First-principles data

r2SCAN run on Pt2PdFe (#123), under uniaxial strain of -1.5% in the [110] direction finished: total magnetic moment per atom = 1.2 μ_B/atom
WC run on Ni3Rh2 (#139) finished: total magnetic moment per atom = 0.7 μ_B/atom
AM05 run on Ru2MnTi (#123) finished: total magnetic moment per atom = 0.8 μ_B/atom
LDA run on dicobalt silicide (#225) (remark: doubtful) finished: total magnetic moment per atom = 0.0 μ_B/atom
optPBE-vdW run on V2STe3 (P-3m1) finished: total magnetic moment per atom = 0.3 μ_B/atom
TASK run on Gd2AsN (#123) finished: total magnetic moment per atom = 3.5 μ_B/atom
rev-vdW-DF2+U run on CuZn2As2O8 (P-1) finished: total magnetic moment per atom = 0.1 μ_B/atom
rev-vdW-DF2 run on ScFe2CrN (#123) finished: total magnetic moment per atom = 0.3 μ_B/atom
WC run on Ni2VSi2 (#139) finished: total magnetic moment per atom = 0.2 μ_B/atom
PBEsol run on IrMn3Hf2 (#166), under biaxial strain of -3% in the (11-20) plane (remark: not the ground state; doubtful) finished: total magnetic moment per atom = 0.2 μ_B/atom
PBEsol run on AlTiO3 (#148), under biaxial strain of +1% in the (0001) plane finished: total magnetic moment per atom = 0.2 μ_B/atom
LDA+SOC run on BaRhSbO6 (P312) finished: total magnetic moment per atom = 0.2 μ_B/atom
TASK run on Ni2Co2Fe3Mn (#21) finished: total magnetic moment per atom = 2.1 μ_B/atom
PBEsol run on MnPdLaGe2 (#119), external pressure of 20 GPa finished: total magnetic moment per atom = 0.6 μ_B/atom
PBEsol+SOC run on VCrPt4 (Pmmm), -3% uniaxial strain along [010] finished: total magnetic moment per atom = 0.2 μ_B/atom
PBEsol run on InRh2Fe (#123), external pressure of 9 GPa finished: total magnetic moment per atom = 1.0 μ_B/atom